Computed values

Co solute at the Ir Σ5(210)[001] STGB (fcc), replacing Ir, 1.21 solute atoms per nm² / LDA + Landauer transport (remark: the same calculation in r2SCAN missed its lab check on pure metals' clean boundaries; what a magnetic solute adds depends strongly on the functional; may not be converged) / Δγ_GB (specific resistance change from the clean GB): 0.031 fΩ m² / specific resistance: 0.475 fΩ m² / mean electron reflection probability: 49.6 % / area-normalized Landauer conductance: 1.045 ×10¹⁵ S/m²
B at the Σ9 (221)[1-10] symmetric tilt grain boundary in fcc Cu, interstitial solute, 2.61×10¹⁴ atoms/cm² / r2SCAN + Landauer transport (remark: this method missed its lab check on pure metals' clean boundaries; may not be converged) / Δγ_GB (specific resistance change from the clean GB): 0.010 fΩ m² / specific resistance: 0.260 fΩ m² / mean electron reflection probability: 22.8 % / area-normalized Landauer conductance: 0.8792 ×10¹⁵ S/m²
Ta substituting for Ti at the (011) twin boundary in C54 TiSi2, 0.88 solute atoms per nm², with a the shortest axis and c the longest / LAK + Landauer transport (remark: the same calculation in r2SCAN missed its lab check on pure metals' clean boundaries; the solute hardly binds there; the solute's site lies off the boundary plane; may not be converged) / Δγ_GB (specific resistance change from the clean GB): 0.050 fΩ m² / specific resistance: 0.864 fΩ m² / mean electron reflection probability: 34.7 % / area-normalized Landauer conductance: 0.4017 ×10¹⁵ S/m²
bcc Mo Σ33 (33.6°) asymmetric grain boundary (-2 -13 5)/(-3 -3 2) with an O interstitial, 90 sites prescreened with a machine-learned potential, this one at rank 86 from the most stable, 0.72 solute atoms per square nanometre / PBEsol + Landauer transport (remark: the same calculation in r2SCAN missed its lab check on pure metals' clean boundaries) / Δγ_GB (specific resistance change from the clean GB): 0.098 fΩ m² / specific resistance: 0.911 fΩ m² / R̄ (incident from (-2 -13 5) grain): 53.7 % / R̄ (incident from (-3 -3 2) grain): 53.0 % / area-normalized Landauer conductance: 0.5854 ×10¹⁵ S/m²
C impurity at an interstitial site in the Σ75 asymmetric GB of fcc Rh, θ = 52.2°, (3 -4 0)/(2 -11 10), 141 sites prescreened with a machine-learned potential, this one at rank 45 from the most stable, 0.92 solute atoms per square nanometre / LAK + Landauer transport (remark: the same calculation in r2SCAN missed its lab check on pure metals' clean boundaries) / Δγ_GB (specific resistance change from the clean GB): 0.019 fΩ m² / specific resistance: 0.422 fΩ m² / R̄ (incident from (3 -4 0) grain): 49.9 % / R̄ (incident from (2 -11 10) grain): 49.5 % / area-normalized Landauer conductance: 1.178 ×10¹⁵ S/m²
Si-site Cl in the (112)[1-10] symmetric tilt GB of MoSi2 (C11b), solute coverage of 2.44 nm⁻² / PBEsol + Landauer transport (remark: the same calculation in r2SCAN missed its lab check on pure metals' clean boundaries; may not be converged; sensitive to the cell, as the crystal has few channels) / Δγ_GB (specific resistance change from the clean GB): 0.5 fΩ m² / specific resistance: 14.2 fΩ m² / mean electron reflection probability: 67.2 % / area-normalized Landauer conductance: 0.04739 ×10¹⁵ S/m²
P substituting for Al at the Σ3 (111)[1-10] symmetric tilt grain boundary in CsCl-type NiAl, 3.52 solute atoms per nm² / PBEsol + Landauer transport (remark: the same calculation in r2SCAN missed its lab check on pure metals' clean boundaries; may not be converged) / Δγ_GB (specific resistance change from the clean GB): 0.223 fΩ m² / specific resistance: 0.903 fΩ m² / mean electron reflection probability: 49.5 % / area-normalized Landauer conductance: 0.5479 ×10¹⁵ S/m²
asymmetric Σ27 35.4° (1 -4 1)/(-11 -4 5) GB in CsCl-type RuAl with Ru on Al sites, lowest-energy of the configurations sampled, 3.53 antisite atoms nm⁻² / LAK + Landauer transport (remark: the same calculation in r2SCAN missed its lab check on pure metals' clean boundaries; includes any change in the boundary's own structure; without spin, though a magnetic state lies lower) / Δγ_GB (specific resistance change from the clean GB): 0.115 fΩ m²
C atom in an interstitial site of the asymmetric 22° (10 -9 -1 7)/(5 -11 6 7) GB in hcp Ru, 101 sites prescreened with a machine-learned potential, this one at rank 20 from the most stable, 0.84 solute atoms per square nanometre / LAK + Landauer transport (remark: the same calculation in r2SCAN missed its lab check on pure metals' clean boundaries) / Δγ_GB (specific resistance change from the clean GB): 0.003 fΩ m² / specific resistance: 0.667 fΩ m² / R̄ (incident from (10 -9 -1 7) grain): 50.9 % / R̄ (incident from (5 -11 6 7) grain): 52.1 % / area-normalized Landauer conductance: 0.7722 ×10¹⁵ S/m²
Co substituting for Ni at the (110) twin boundary in MnP-type NiSi, 2.94 solute atoms per nm² / LAK + Landauer transport (remark: the same calculation in r2SCAN missed its lab check on pure metals' clean boundaries; the solute hardly binds there; the solute's site lies off the boundary plane; may not be converged) / Δγ_GB (specific resistance change from the clean GB): -0.020 fΩ m² / specific resistance: 1.17 fΩ m² / mean electron reflection probability: 41.2 % / area-normalized Landauer conductance: 0.3524 ×10¹⁵ S/m²
F at the Σ5 (310)[001] symmetric tilt boundary in body-centred cubic W, interstitial solute, 3.15×10¹⁴ atoms/cm² / LAK + Landauer transport (remark: the same calculation in r2SCAN missed its lab check on pure metals' clean boundaries; may not be converged) / Δγ_GB (specific resistance change from the clean GB): 0.32 fΩ m² / specific resistance: 1.61 fΩ m² / mean electron reflection probability: 55.2 % / area-normalized Landauer conductance: 0.3436 ×10¹⁵ S/m²
Cu substituting for Sc at the Σ11 (113)[1-10] symmetric tilt grain boundary in L12 Al3Sc, solute coverage of 0.9 nm⁻² / LAK + Landauer transport (remark: the same calculation in r2SCAN missed its lab check on pure metals' clean boundaries; may not be converged) / Δγ_GB (specific resistance change from the clean GB): -0.17 fΩ m² / specific resistance: 1.61 fΩ m² / mean electron reflection probability: 47.9 % / area-normalized Landauer conductance: 0.2976 ×10¹⁵ S/m²
Cu substituting for Al at the asymmetric 31° grain boundary (-5 -3 4)/(-3 2 1) in θ-CuAl2, lowest-energy of the configurations sampled, 3.63 antisite atoms nm⁻² / PBEsol + Landauer transport (remark: the same calculation in r2SCAN missed its lab check on pure metals' clean boundaries; includes any change in the boundary's own structure) / Δγ_GB (specific resistance change from the clean GB): 0.118 fΩ m²
S substituting for Co at the Σ9 (221)[1-10] symmetric tilt grain boundary in fluorite CoSi2, solute coverage of 0.79 nm⁻² / r2SCAN + Landauer transport (remark: this method missed its lab check on pure metals' clean boundaries; the solute hardly binds there; the solute's site lies off the boundary plane; may not be converged) / Δγ_GB (specific resistance change from the clean GB): 0.070 fΩ m² / specific resistance: 2.05 fΩ m² / mean electron reflection probability: 62.5 % / area-normalized Landauer conductance: 0.3043 ×10¹⁵ S/m²